Calculated properties

compound & space group & theory & result & lab value \\
\hline
triclinic Na2Ni3O6(O2) & P-1, triclinic & r2SCAN+U & atomic volume 12.6 Å³/atom & - \\
monoclinic Na2SnS3 & C2/m, monoclinic & DFT (r2SCAN) & ΔHf -1.03 eV atom⁻¹ & - \\
rhombohedral NiFe2O4 & R3m, rhombohedral & r2SCAN+U & magnetic moment 0.71 μB/atom & NiFe2O4 (inverse spinel, Fd-3m): saturation moment per atom = 0.329 μB (extrapolated to 0 K) \\
trigonal TlAg3S2 & P-3m1, trigonal & DFT-PBE & ΔHf -0.14 eV atom⁻¹ & TlAg3S2 (phase not stated): formation enthalpy = -118 kJ/mol (298 K, EMF) \\
orthorhombic KCuF4 & Pbcm, orthorhombic & r2SCAN+rVV10 & atomic volume 13.2 Å³/atom & - \\
cubic Sr2BeTeO6 & Fm-3m, cubic & DFT (r2SCAN) & ρ 5.99 g cm⁻³; formation energy ΔEcp relative to the most competing phases 151 meV atom⁻¹; cohesive energy 4.98 eV atom⁻¹ & - \\
tetragonal Cs2PdF5 & P4/mmm, tetragonal & hybrid DFT (HSE06) & calculated minimum vertical gap between the valence and conduction bands 3.01 eV; ρ 4.23 g cm⁻³ & - \\
monoclinic KLi3CuBr5 & P21, monoclinic & r2SCAN+rVV10 & ρ 3.22 g cm⁻³; cohesive energy 3.19 eV atom⁻¹ & - \\
TcSBr & I-4m2 & r2SCAN+rVV10 & magnetic moment 0.00 μB/atom & - \\
trigonal MnInGaS4 & P3m1, trigonal & DFT (r2SCAN) & ρ 3.94 g cm⁻³; formation energy ΔEcp relative to the most competing phases 89 meV atom⁻¹; cohesive energy 3.71 eV atom⁻¹; DOS at the Fermi level 0.14 per eV per atom & - \\
monoclinic MnVO3 & Cc, monoclinic & r2SCAN+U & atomic volume 10.5 Å³/atom & - \\
trigonal Cs2LiAlF6 & P-3m1, trigonal & DFT (r2SCAN) & magnetic moment 0.00 μB/atom & - \\